Computed values

At the HSE06-D3(BJ)//r²SCAN+rVV10 with a CCSD(T) cluster correction level, the etch step (*N)Si(OH)3 + H2O(g) → *NH + Si(OH)4(g) (H2O breaking the last Si-N back bond, with a neighbouring group of the surface as the proton's relay; once the site has reacted with 2 H2O) on β-Si3N4(0001) with a mixed termination of 6.0 NH2 nm⁻² and 6.0 NH nm⁻² (cell area 1.50 nm²) (remark: r2SCAN+rVV10 missed its lab check on barriers; a lower path may exist) shows a reaction barrier measured from the adsorbed initial state of 1.94 eV, an energy of the transition state with respect to the infinitely separated reactants of 1.40 eV and a reverse barrier from the adsorbed products of 2.56 eV.

At the ωB97M-V//ωB97X-D3(BJ) level, the gas-phase dissociation MgCp(SiH3)⁺ → MgCp + SiH3⁺ (remark: not checked against measurements) shows a dissociation energy D_0 of 2.41 eV.

At the r²SCAN level, an O vacancy holding two H (charge +2) in amorphous In-Ga-Zn oxide (In:Ga:Zn = 3:2:1) (remark: not checked against measurements; a learned potential made the glass; without the cell's charged background, about 0.2 eV higher per unit of positive charge; with the core hole its sign may differ) shows a defect-induced change in the average initial-state 1s binding energy of the same non-hydroxyl oxygen atoms within 4 Å of the defect (mean across 8 sites) of 0.20 eV, an initial-state O 1s BE shift (avg. over non-OH O within 4 Å of the defect vs. same atoms without it, min. of 8 sites) of 0.04 eV and an initial-state O 1s core-level shift (CLS) in binding energy, averaged over non-OH O within a 4 Å radius of the defect versus the same atoms in the pristine host, highest among 8 defect sites of 0.26 eV.

According to HSE06, interstitial H near Si3N4-covered polar faces of Al0.25Ga0.75N (5.7 Å into the amorphous Si3N4 from interface 2, the N face, (000-1), of Al0.25Ga0.75N against Si3N4, bonded to 1 N at charge +1, bonded to 1 Si at charge -1, Fermi level at the VBM of Al0.25Ga0.75N, against H2 molecules) (remark: one site in one model; not checked against measurements) has a ΔEf, charge state +1 of -2.32 eV.

At the r²SCAN level, a Ga atom (bonded to 4 O; 3.75 Å from the defect) at an O vacancy (charge 0; the missing O was bonded to 3 Ga; nearest metals Ga at 1.5 Å, Ga at 1.6 Å, Ga at 2.1 Å, Ga at 3.3 Å and Ga at 3.4 Å) in amorphous indium-gallium oxide (1:5 In:Ga) (remark: such values missed their lab check; a learned potential made the glass; the sign means little, as η is near 1) shows a C_Q (e²qQ/h) of ⁷¹Ga of -23.8 MHz and a quadrupolar asymmetry of 1.

According to r²SCAN on r²SCAN+rVV10 geometries, a C atom (in C2H5OSb; bonded to 3 H and C) of the adsorbed product of the step O-Sb(OEt)2* + H → O-Sb(OEt)* + EtOH (earlier: Sb(OEt)3 binds at O-H and loses OEt as EtOH) on α-cristobalite SiO2(101) with 4.9 single silanols per nm² (coverage 0.61 per nm²) (remark: the product may have lower forms) has a net Bader charge of the carbon atom in the ground state of 0.04 e.

At the r²SCAN level, a Zn atom (neighbours O at 1.87 and 1.88 Å; nearest metal Zn at 2.59 Å; 2.51 Å from the defect) at an O vacancy holding one H (charge 0; as H on metal; the missing O was bonded to 1 Ga and 3 Zn; nearest metals Ga at 2.0 Å, Zn at 2.0 Å, Zn at 2.5 Å, Zn at 2.5 Å and Zn at 2.8 Å) in amorphous Ga-Zn oxide (Ga:Zn = 1:2) (remark: a learned potential made the glass; this form is never the stable one in HSE06) shows a Ns↑ − Ns↓ in the atom's PAW sphere of 0.069 electrons, a p-projected spin density integrated over the atomic PAW sphere of 0.062 electrons and an on-site d spin population (PAW sphere) of 0.015 electrons.

At the RPBE//rev-vdW-DF2 level, the reaction BH2OC(CH3)(CHC(CH3)(O))* → acac* + BH2* on Ir(100) (acac: acetylacetonate) (remark: a bond is so stretched that an adsorbate may be little more than its pieces; a lower, chelated state may have been missed; the barrier may be far too high, as the path may not begin at the reactant's lowest pose; a reactant or product has no intact minimum; further bonds break past the saddle) shows an activation barrier relative to the adsorbed reactant of 1.19 eV.

According to r²SCAN+rVV10 on rev-vdW-DF2 geometries, an ordered monolayer of the thiol C6HF5S (R-SH → RS* + ½ H2, R = pentafluorophenyl) on bare Cu(100) (remark: this kind of calculation missed its lab check; without the metal adatoms that real thiolates bind) has a surface density that minimises the energy per adsorbed molecule (2.63, 3.16 and 3.94 compared) of 3.94 molecules/nm².

According to a mean-field microkinetic model on r²SCAN+rVV10//rev-vdW-DF2 (worse than guessing on published processes), thermal ALD of HfSi on Si-terminated HfSi(210) (axes b < c < a) from Hf(CH3O)(MeCp)2(CH3), then SiH3N(CH3)2 (doses: 10 Pa for 2 s then 100 Pa for 10 s, with 5 s purges) (remark: this model missed its lab check; the model has no sink for the precursor's carbon, so any that stays limits growth; no growth of HfSi, with solid SiC favoured; that may be false, as this functional puts deposition too far uphill) has a net Hf loading per cycle at T = 100 °C of 0.00 atoms/nm², a net Si loading per cycle at T = 100 °C of 0.00 atoms/nm², a net Hf loading per cycle at T = 200 °C of 0.00 atoms/nm², a net Si loading per cycle at T = 200 °C of 0.00 atoms/nm², a net Hf loading per cycle at T = 300 °C of 0.00 atoms/nm² and a net Si loading per cycle at T = 300 °C of 0.00 atoms/nm².

According to r²SCAN, cobalt aluminide (space group Pm-3m) (under [100] uniaxial tensile stress) (remark: run without spin, though a magnetic state lies lower at the highest stress; past the first instability in r2SCAN) has a strain perpendicular to both the pulling direction and [010] at 57.5% axial extension of -11.0 %, a strain perpendicular to both the pulling direction and [010] at 60% axial extension of -11.1 %, a strain perpendicular to both the pulling direction and [010] at 62.5% axial extension of -11.3 %, a strain perpendicular to both the pulling direction and [010] at 65% axial extension of -11.5 %, a strain perpendicular to both the pulling direction and [010] at 67.5% axial extension of -11.5 % and a strain perpendicular to both the pulling direction and [010] at 70% axial extension of -11.7 %.

According to PBEsol ΔSCF on HSE06 geometries, a Si atom (bonded to 1 O at 1.62 Å and 3 N at 1.68 to 1.77 Å; bonded to the added O; 2.2 Å into the amorphous Si3N4 from the interface) at interstitial O (charge 0; 2.4 Å into the amorphous Si3N4 from the interface) in a stack of SiO2 on Si3N4 (remark: atoms' shifts narrowly missed their lab check; one small model of the interface; atoms move off their sites; the frozen core made Si's shifts 12% too large in test molecules) has a core-level shift (CLS) of Si 2p from its mean binding energy inside the pristine (defect-free) amorphous Si3N4 of 0.49 eV, a Si 2p initial-state shift with respect to the average binding energy in the interior of the amorphous Si3N4 without the defect of 0.26 eV and a Si 2p final-state shift, referenced to the mean peak position in the interior of the pristine amorphous Si3N4 of 0.23 eV.